Calculated properties

* W4Ru6NiPt (space group P1): vdW-DF2 (remark: doubtful: it includes the strain energy of another functional's geometry) formation energy 0.18 eV/atom
* LaNiCuGa (space group R3m): LDA (remark: doubtful: it includes the strain energy of another functional's geometry) formation energy -0.40 eV/atom